Computed values

Within SCAN, tungsten diphosphide (C2/m) (-1.6% strain applied along the [010] axis) is found to have a near-Fermi-level density of states (DOS, window half-width ≈ 0.2 eV) of 0.218 states/eV per atom.

TiHf2NbC4 (C2/m) (+1.6% biaxial strain in the (100) plane) was studied in r2SCAN, where its near-Fermi-level density of states (DOS, window half-width ≈ 0.2 eV) equals 0.218 states/eV per atom, its ΔE vs. the undeformed cell equals 10.67 meV/atom and its mean in-plane stress (negative in compression) equals 8.964 GPa.

Within PBE, Co2PtIrSi4 (Pm) (cell parameters taken from Co2PtNiSi4) is found to have a near-Fermi-level density of states (DOS, window half-width ≈ 0.2 eV) of 0.337 states/eV per atom.

A7 antimony was studied in MS2 (remark: doubtful), where its near-Fermi-level density of states (DOS, window half-width ≈ 0.2 eV) equals 0.092 states/eV per atom.

GdYAs2 (R-3m) was studied in PBE, where its near-Fermi-level density of states (DOS, window half-width ≈ 0.2 eV) equals 0.105 states/eV per atom, its spin polarisation of the electronic states near the Fermi level equals 22.55 % and its largest local spin magnetic moment μ_spin equals 6.784 μB.

WC-type tungsten mononitride was studied in PBEsol, where its near-Fermi-level density of states (DOS, window half-width ≈ 0.2 eV) equals 0.493 states/eV per atom, its mean magnitude of the group velocity on the Fermi surface equals 7.270 10⁵ m/s, its shear modulus (VRH average) equals 182.6 GPa, its Young's modulus (Voigt–Reuss–Hill average) equals 476.3 GPa, its single-crystal elastic constant C11 equals 689.0 GPa and its single-crystal elastic constant C12 equals 203.3 GPa. When WN (phase not stated) is measured, the Young's modulus is 390 GPa (single crystal).

SnZnSeTe (Pm) was studied in LDA, where its near-Fermi-level density of states (DOS, window half-width ≈ 0.2 eV) equals 0.140 states/eV per atom.

LiSc2Pt (Fm-3m) was studied in LDA, where its near-Fermi-level density of states (DOS, window half-width ≈ 0.2 eV) equals 0.743 states/eV per atom and its mean magnitude of the group velocity on the Fermi surface equals 2.282 10⁵ m/s.

Ta2TiVB4 (P2/m) was studied in PBE, where its near-Fermi-level density of states (DOS, window half-width ≈ 0.2 eV) equals 0.266 states/eV per atom.

Within PBEsol, Heusler Co2FeGe (remark: doubtful) is found to have a near-Fermi-level density of states (DOS, window half-width ≈ 0.2 eV) of 0.827 states/eV per atom and a spin polarisation of the electronic states near the Fermi level of -53.29 %.

NbW2Mo3 (C2/m) ((001)-plane biaxial strain: -0.8%) was studied in PBE, where its near-Fermi-level density of states (DOS, window half-width ≈ 0.2 eV) equals 0.476 states/eV per atom.

CeAlGe (I41md) (+1.5% strain applied along the [100] axis) was studied in PBEsol, where its near-Fermi-level density of states (DOS, window half-width ≈ 0.2 eV) equals 2.189 states/eV per atom, its spin polarisation of the electronic states near the Fermi level equals 77.69 %, its largest local spin magnetic moment μ_spin equals 0.702 μB, its ΔE vs. the undeformed cell equals 1.176 meV/atom and its tension-positive uniaxial stress equals 1.183 GPa.

Within PBE, TiNb3Al2C2 (P3m1) ((0001)-plane biaxial strain: +2.4%) is found to have a near-Fermi-level density of states (DOS, window half-width ≈ 0.2 eV) of 0.440 states/eV per atom.

BSb (Pm-3m) was studied in RPBE, where its near-Fermi-level density of states (DOS, window half-width ≈ 0.2 eV) equals 0.490 states/eV per atom and its mean magnitude of the group velocity on the Fermi surface equals 13.50 10⁵ m/s.

Ag5CuSb2 (Pmm2) was studied in LDA, where its near-Fermi-level density of states (DOS, window half-width ≈ 0.2 eV) equals 0.267 states/eV per atom.

Within LDA, WReTe4 (P-6m2) is found to have a near-Fermi-level density of states (DOS, window half-width ≈ 0.2 eV) of 0.608 states/eV per atom.

Within PBEsol, CaTaO3 (Pm-3m) (cell parameters taken from SrTaO3) is found to have a near-Fermi-level density of states (DOS, window half-width ≈ 0.2 eV) of 0.238 states/eV per atom, a shear modulus (VRH average) of 58.44 GPa, a Young's modulus (Voigt–Reuss–Hill average) of 158.2 GPa, a single-crystal elastic constant C11 of 384.7 GPa, a single-crystal elastic constant C12 of 77.78 GPa and a single-crystal elastic constant C44 of 26.49 GPa.

Li2ZrMoO4 (P-6m2) was studied in PBEsol, where its near-Fermi-level density of states (DOS, window half-width ≈ 0.2 eV) equals 0.644 states/eV per atom.

NiAuSi2 (Pmn21) was studied in r2SCAN, where its near-Fermi-level density of states (DOS, window half-width ≈ 0.2 eV) equals 0.332 states/eV per atom.

CoPtPd2Si4 (Pm) (+1.5% strain applied along the [001] axis) was studied in PBE, where its near-Fermi-level density of states (DOS, window half-width ≈ 0.2 eV) equals 0.274 states/eV per atom, its ΔE vs. the undeformed cell equals 1.673 meV/atom and its tension-positive uniaxial stress equals 2.454 GPa.

Within PBEsol, LiRhPtBi (F-43m) (external pressure of 3 GPa) (remark: doubtful: the average over energy may be far from the value at the Fermi level itself, and can even change the other way) is found to have a near-Fermi-level density of states (DOS, window half-width ≈ 0.2 eV) of 0.879 states/eV per atom.

Within PBE, CaAg (Cmcm) (+1% biaxial strain in the (001) plane) is found to have a near-Fermi-level density of states (DOS, window half-width ≈ 0.2 eV) of 0.595 states/eV per atom, a mean magnitude of the group velocity on the Fermi surface of 5.540 10⁵ m/s, a ΔE vs. the undeformed cell of 0.702 meV/atom and a mean in-plane stress (negative in compression) of 0.505 GPa.

Within r2SCAN, InCuSnBi (P3m1) is found to have a near-Fermi-level density of states (DOS, window half-width ≈ 0.2 eV) of 0.493 states/eV per atom.

Within r2SCAN, Hf2V2CN3 (C2/m) ((100)-plane biaxial strain: +2%) is found to have a near-Fermi-level density of states (DOS, window half-width ≈ 0.2 eV) of 0.536 states/eV per atom, a ΔE vs. the undeformed cell of 13.80 meV/atom and a mean in-plane stress (negative in compression) of 10.25 GPa.

Ni3Pb2Se2 shandite was studied in PBE, where its near-Fermi-level density of states (DOS, window half-width ≈ 0.2 eV) equals 0.550 states/eV per atom.

Within rev-vdW-DF2, Cd2Si2P3I3 (Cm) (at 4 GPa) is found to have a near-Fermi-level density of states (DOS, window half-width ≈ 0.2 eV) of 0.351 states/eV per atom.

LaFe2P2 (I4/mmm) ((001)-plane biaxial strain: +1.6%) was studied in PBE, where its near-Fermi-level density of states (DOS, window half-width ≈ 0.2 eV) equals 0.689 states/eV per atom and its mean in-plane stress (negative in compression) equals 3.617 GPa.

TaNbCo6 (P4/mmm) (+2.4% uniaxial strain along [001]) was studied in PW91, where its near-Fermi-level density of states (DOS, window half-width ≈ 0.2 eV) equals 1.095 states/eV per atom.

Within SCAN, SnSi2Ge3 (P3m1) (+2.4% strain applied along the [1-100] axis) is found to have a near-Fermi-level density of states (DOS, window half-width ≈ 0.2 eV) of 0.026 states/eV per atom.

Within PBE, hexagonal close-packed magnesium ((11-20)-plane biaxial strain: -1.2%) is found to have a near-Fermi-level density of states (DOS, window half-width ≈ 0.2 eV) of 0.373 states/eV per atom, a mean magnitude of the group velocity on the Fermi surface of 10.30 10⁵ m/s, a ΔE vs. the undeformed cell of 1.883 meV/atom and a mean in-plane stress (negative in compression) of -1.040 GPa.

TaMnGa2 (Cmmm) was studied in PBEsol, where its near-Fermi-level density of states (DOS, window half-width ≈ 0.2 eV) equals 0.569 states/eV per atom, its spin polarisation of the electronic states near the Fermi level equals 8.58 % and its largest local spin magnetic moment μ_spin equals 2.658 μB.

Within PBEsol, a sheet of NbS2 is found to have a near-Fermi-level density of states (DOS, window half-width ≈ 0.2 eV) of 0.838 states/eV per atom.